First-principles data

[r²SCAN] ErAuSn [P63mc] (remark: metallic, and in good metals electrons carry most of the heat): Pugh ratio (K/G) = 1.87, longitudinal acoustic velocity = 3.61 km s⁻¹, transverse sound velocity = 2.02 km s⁻¹, vm = 2.25 km s⁻¹, Debye temperature θD = 235 K, minimum lattice thermal conductivity = 0.53 W/(m K)
[r²SCAN] SrNi2In [P63/mmc] (remark: metallic, and in good metals electrons carry most of the heat): Pugh ratio (K/G) = 2.67, longitudinal acoustic velocity = 3.93 km s⁻¹, transverse sound velocity = 1.96 km s⁻¹, vm = 2.20 km s⁻¹, Debye temperature θD = 235 K, minimum lattice thermal conductivity = 0.56 W/(m K)
[r²SCAN] Gd₂W₂O₉ [P2₁/c]: Pugh ratio (K/G) = 2.26, longitudinal acoustic velocity = 4.97 km s⁻¹, transverse sound velocity = 2.62 km s⁻¹, vm = 2.93 km s⁻¹, Debye temperature θD = 377 K, minimum lattice thermal conductivity = 1.1 W/(m K)
[r²SCAN] MgAgAl2 [Cmcm] (remark: metallic, and in good metals electrons carry most of the heat): Pugh ratio (K/G) = 2.24, longitudinal acoustic velocity = 5.49 km s⁻¹, transverse sound velocity = 2.90 km s⁻¹, vm = 3.24 km s⁻¹, Debye temperature θD = 367 K, minimum lattice thermal conductivity = 0.91 W/(m K)
[r²SCAN] Sr₃LaSi₈ [P4̄m2] (remark: metallic, and in good metals electrons carry most of the heat): Pugh ratio (K/G) = 1.41, longitudinal acoustic velocity = 5.70 km s⁻¹, transverse sound velocity = 3.44 km s⁻¹, vm = 3.81 km s⁻¹, Debye temperature θD = 401 K, minimum lattice thermal conductivity = 0.88 W/(m K)
[r²SCAN+rVV10] Rb₂AgAsS₄ [P1̄]: Pugh ratio (K/G) = 2.28, longitudinal acoustic velocity = 3.04 km s⁻¹, transverse sound velocity = 1.60 km s⁻¹, vm = 1.79 km s⁻¹, Debye temperature θD = 176 K, minimum lattice thermal conductivity = 0.38 W/(m K)
[r²SCAN] Sr3Pd4Ge2 [C2/m] (remark: metallic, and in good metals electrons carry most of the heat): Pugh ratio (K/G) = 3.35, longitudinal acoustic velocity = 3.46 km s⁻¹, transverse sound velocity = 1.60 km s⁻¹, vm = 1.80 km s⁻¹, Debye temperature θD = 187 K, minimum lattice thermal conductivity = 0.45 W/(m K)
[r²SCAN] Rh5Ga4Sn [P4/mmm] (remark: metallic, and in good metals electrons carry most of the heat): Pugh ratio (K/G) = 3.32, longitudinal acoustic velocity = 5.09 km s⁻¹, transverse sound velocity = 2.36 km s⁻¹, vm = 2.66 km s⁻¹, Debye temperature θD = 327 K, minimum lattice thermal conductivity = 0.93 W/(m K)
[r²SCAN] Ba₄Mg₃ [I4/mmm] (remark: metallic, and in good metals electrons carry most of the heat): Pugh ratio (K/G) = 1.66, longitudinal acoustic velocity = 2.70 km s⁻¹, transverse sound velocity = 1.56 km s⁻¹, vm = 1.73 km s⁻¹, Debye temperature θD = 144 K, minimum lattice thermal conductivity = 0.25 W/(m K)
[r²SCAN] Zr₄PdAl [I422] (remark: metallic, and in good metals electrons carry most of the heat): Pugh ratio (K/G) = 6.47, longitudinal acoustic velocity = 4.56 km s⁻¹, transverse sound velocity = 1.63 km s⁻¹, vm = 1.86 km s⁻¹, Debye temperature θD = 202 K, minimum lattice thermal conductivity = 0.58 W/(m K)
[r²SCAN] ScRu₂RhC [P4/mmm] (remark: metallic, and in good metals electrons carry most of the heat): Pugh ratio (K/G) = 1.73, longitudinal acoustic velocity = 6.98 km s⁻¹, transverse sound velocity = 3.99 km s⁻¹, vm = 4.43 km s⁻¹, Debye temperature θD = 556 K, minimum lattice thermal conductivity = 1.5 W/(m K)
[r²SCAN+rVV10] GeB2O3F2 [P31m]: Pugh ratio (K/G) = 1.27, longitudinal acoustic velocity = 6.32 km s⁻¹, transverse sound velocity = 3.92 km s⁻¹, vm = 4.32 km s⁻¹, Debye temperature θD = 605 K, minimum lattice thermal conductivity = 1.7 W/(m K)
[r²SCAN] BaSrYSbO₆ [F4̄3m]: Pugh ratio (K/G) = 2.04, longitudinal acoustic velocity = 6.24 km s⁻¹, transverse sound velocity = 3.40 km s⁻¹, vm = 3.79 km s⁻¹, Debye temperature θD = 461 K, minimum lattice thermal conductivity = 1.2 W/(m K)
[r²SCAN+U] Ni₂Mo₃O₈ [P6₃mc]: Pugh ratio (K/G) = 3.09, longitudinal acoustic velocity = 6.63 km s⁻¹, transverse sound velocity = 3.15 km s⁻¹, vm = 3.55 km s⁻¹, Debye temperature θD = 476 K, minimum lattice thermal conductivity = 1.5 W/(m K)
[r²SCAN] Zr4P3S [R-3m] (remark: metallic, and in good metals electrons carry most of the heat): Pugh ratio (K/G) = 1.74, longitudinal acoustic velocity = 6.48 km s⁻¹, transverse sound velocity = 3.69 km s⁻¹, vm = 4.11 km s⁻¹, Debye temperature θD = 462 K, minimum lattice thermal conductivity = 1.1 W/(m K)
[r²SCAN+rVV10] RuMo₂Te₄ [P1]: Pugh ratio (K/G) = 1.82, longitudinal acoustic velocity = 3.24 km s⁻¹, transverse sound velocity = 1.82 km s⁻¹, vm = 2.03 km s⁻¹, Debye temperature θD = 206 K, minimum lattice thermal conductivity = 0.45 W/(m K)